We ran GGA-PBEsol on V₃Pb [Cmcm] and found that its computed band gap Eg is 0.00 eV. Measurements on V3Pb (A15, Pm-3n) find a band gap of 0 eV (a metal, no gap).